DFT results

[r2SCAN+rVV10] N adsorbed on clean Al(110), coverage 17.8 nm⁻², surface unit cell of 0.90 nm² (remark: a rebuilt layer, which a real surface needn't reach): number of broken back bonds per cell = 48
[r2SCAN+rVV10] initially bare Ge(100), with buckled dimers (p(2×2)), after adsorbing 4.7 HCl per nm², 1.28 nm² cell (remark: a rebuilt layer, which a real surface needn't reach): number of broken back bonds per cell = 2
[r2SCAN+rVV10] rearranged form of fluorinated rutile TiO2(110), with terminal F and bridging F, after replacing 1.7 O per nm² by 2 F each, surface unit cell of 1.15 nm² (remark: a rebuilt layer, which a real surface needn't reach; sensitive to the slab's thickness): number of broken back bonds per cell = 1
[r2SCAN+rVV10] pristine a-InGaZnO4 after substitution of S for 12.0 O/nm², surface unit cell of 1.16 nm² (remark: a rebuilt layer, which a real surface needn't reach; one patch of a glass that a learned potential made; the slab may be too thin): number of broken back bonds per cell = 2